DFT results

compound	case	method	remark	lower limit of log10 of the uptake rate on Cu(111) over that on aminated cristobalite (150 °C)	lower limit of log10 of the uptake rate on Cu(111) over that on aminated cristobalite (250 °C)	lower limit of log10 of the uptake rate on Cu(111) over that on aminated cristobalite (350 °C)	upper limit of log10 of the uptake rate on Cu(111) over that on aminated cristobalite (150 °C)	upper limit of log10 of the uptake rate on Cu(111) over that on aminated cristobalite (250 °C)	upper limit of log10 of the uptake rate on Cu(111) over that on aminated cristobalite (350 °C)
bare Cu(111) versus α-cristobalite SiO2(101) with 4.9 NH2 per nm²	initial uptake of HfCl4 with no inhibitor, precursor pressure of 10 Pa	transition-state theory on optB88-vdW//r2SCAN+rVV10 (no better than guessing on published processes)	r2SCAN+rVV10 missed its lab check on sticking probabilities; first steps on ideal surfaces, not a film's selectivity; the limits are for a further step that takes 1 s or no time; the slab has a lower form; this approach missed its lab check on selectivity; uptake on aminated cristobalite may be too high	-8.1	-9.6	-8.5	0.0	1.3	2